[r2SCAN meta-GGA] Ti3(CN2)N3 (Pmmm): density = 3.61 g/cm^3, cohesive energy Ec = 6.25 eV/atom, DOS at the Fermi level = 0.112 per eV per atom
[r²SCAN+U] FeNbO4 (C2/m): magnetic moment = 0.0 μB per atom
[r2SCAN meta-GGA] Gd2VO2Se2 (R-3m), (10-14) surface: ionization potential = 3.9 eV
[r²SCAN0] BeMg16Ca7F48 (Cm): density = 2.88 g/cm^3